Computed values

r²SCAN run on sodium ruthenium oxide NaRu2O4 (Pnma), (100) surface finished: work function = 3.4 eV
derived from a symmetry test for piezoelectricity run on TlCr(SO4)2 (C2/m) finished: sensing figure of a clamped film = 0.0 GV/m
r2SCAN+rVV10 run on Hg2Ge2AsP3 (C2) finished: volume = 23 Å³ per atom
r²SCAN run on Sr2As2O7 (C2/m), (010) surface finished: surface energy = 0.7 J/m²
r²SCAN run on Mn-Ga compound Mn5Ga3 (Cmmm) finished: largest atomic moment = 3.54 μB, magnetisation = 0.00 T, size of the spin polarisation at Fermi level = 0.00 %, lead of parallel spins over the best other order = -62 meV per magnetic atom
HSE06 run on cadmium beryllium telluride Cd3BeTe4 (P-43m) finished: calculated band gap = 2.0 eV
r2SCAN+U run on MnFeSiO4 (Pnma) finished: volume = 11 Å³ per atom
r²SCAN run on Fe-Pd compound Fe5Pd (Cmmm) finished: largest atomic moment = 3.13 μB, magnetisation = 2.27 T, size of the spin polarisation at Fermi level = 54 %, lead of parallel spins over the best other order = 148 meV per magnetic atom
r2SCAN+rVV10 with independent particles and HSE06's gap, at 589 nm run on Mg2GeSiN4 (Pmn21) finished: birefringence at 589 nm, if that lies below the direct gap = 0.049, refractive index at 589 nm, if that lies below the direct gap = 2.08
r²SCAN run on lithium arsenide Li3As (P63/mmc) finished: lattice thermal conductivity in its best direction at 300 K by the Boltzmann equation in r2SCAN = 3.35 W/(m K)
r²SCAN run on Hf-Ti compound HfTi2 (P6/mmm) finished: bulk modulus = 105 GPa
r²SCAN run on Mg3(BO3)2 (Pnnm), (011) surface finished: ionization potential = 6.6 eV
HSE06, on the structure from r2SCAN+U run on magnesium vanadium oxide Mg2VO3 (Immm) finished: electronic permittivity = 3.69
r2SCAN+U run on MnTeO3 (Pnma) (remark: without scattering by spins) finished: lattice thermal conductivity along a at 300 K by the Boltzmann equation in r2SCAN+U = 2.26 W/(m K), lattice thermal conductivity along b at 300 K by the Boltzmann equation in r2SCAN+U = 2.78 W/(m K), lattice thermal conductivity along c at 300 K by the Boltzmann equation in r2SCAN+U = 2.04 W/(m K), lattice thermal conductivity in its best direction at 300 K by the Boltzmann equation in r2SCAN+U = 2.78 W/(m K), mean lattice thermal conductivity with one isotope of each element at 300 K by the Boltzmann equation in r2SCAN+U = 2.38 W/(m K)
r²SCAN run on monoclinic PdSe2 finished: lattice thermal conductivity in its best direction at 300 K by the Boltzmann equation in r2SCAN = 11.46 W/(m K)
derived from AMSET without the carriers' screening of phonons (r2SCAN's bands fitted to HSE06's, with spin-orbit coupling), and from the phonons' Boltzmann equation (r2SCAN+rVV10) run on copper zinc gallium selenide CuZnGaSe3 (Cm), temperature: 600, bands: hse06, carriers: electrons, doping: 19 finished: peak figure of merit with electrons at 600 K for the lattice scaled from 300 K = 0.092
HSE06 run on CsAsCl4 (P21/c) finished: calculated least direct gap = 4.51 eV
r²SCAN run on potassium zirconium sulfide KZr5S8 (C2/m) finished: shear modulus = 32 GPa, Young's modulus = 82 GPa
r²SCAN run on samarium rhodium germanide Sm2Rh3Ge (R-3m) (remark: 4f moments left out) finished: net moment = 0.0 μB per atom
r²SCAN run on Zr-Au-In compound ZrAuIn (F-43m) finished: electron-phonon coupling λ with 0.1 electrons per atom in r2SCAN = 0.18, logarithmic mean energy of the phonons that couple with 0.1 electrons per atom in r2SCAN = 14.7 meV, superconducting temperature by anisotropic theory with 0.1 electrons per atom in r2SCAN = 0.0 K, superconducting temperature with 0.1 electrons per atom in r2SCAN = 0.0 K
phonons at Γ and the response to a field (r2SCAN+rVV10) run on CuGa2AsTe2 (I-4m2) finished: static permittivity, as AMSET was given it = 14.2, polar phonon's effective energy = 28 meV
r2SCAN+rVV10 run on Hf-Sn compound HfSn2 (P6/mmm) finished: bulk modulus = 89 GPa
HSE06 run on SnP2Se6 (R3) finished: calculated least direct gap = 1.36 eV
r²SCAN run on Gd2Mn2Si2C (C2/m) finished: shear modulus = 68 GPa, Young's modulus = 165 GPa
strained cells' stresses (r2SCAN) run on CdSiP2 (I-42d), temperature: 300, bands: hse06, carriers: holes, doping: 19 finished: longitudinal modulus, as AMSET was given it = 141 GPa
r2SCAN+rVV10, from the Fermi surface run on palladium platinum telluride PdPtTe (P4/nmm) finished: mean plasma frequency = 4.45 eV
r²SCAN run on potassium thallium telluride K3Tl4Te4 (Immm) finished: shear modulus = 5 GPa, Young's modulus = 13 GPa
r²SCAN run on bismuth zirconium oxide Bi6ZrO12 (R-3) (remark: the magnetic order is undecided) finished: largest atomic moment = 0.15 μB, magnetisation = 0.08 T, size of the spin polarisation at Fermi level = 64 %, lead of parallel spins over the best other order = 4 meV per magnetic atom
an optimally tuned hybrid (PBE-based) run on Sr4SeS3 (C2/m) finished: tuned share of exact exchange at short range = 36.4 %, spread of the Wannier function that it's tuned on = 2.27 Å²
r²SCAN run on In4GeS3 (I4/mmm) finished: net moment = 0.0 μB per atom
Kwant, on bands from HSE06 with spin-orbit coupling run on potassium nickel phosphide K2NiP2 (Cmcm), plane: (0 0 1), donors: 5, acceptors: 5, bias: 0.3, permittivity: 3.2 (remark: with a chosen permittivity of 3.2) finished: tunnelling current at a reverse bias of 0.3 V = 0.94 log₁₀ of A/cm²
HSE06+D3 run on NaSbTe2 (R-3m) (remark: without LO-TO splitting) finished: top optical phonon = 182 cm⁻¹